Calculated properties

ScTiGa2 (space group Pmm2) by DFT-PBEsol -> volume 17.7 Å³ per atom